DFT results

formula; space group; case; functional; mean atomic volume [Å³/atom]
Al2PSb; R3m, #160; at 8 GPa; r2SCAN+D3(BJ); 22.2